chalcopyrite ZnGeP2 (I-42d), Bi substituting for Ge, 1 in 16 by vdW-DF (remark: doubtful: it includes the strain energy of another functional's geometry) -> substitution energy 1.78 eV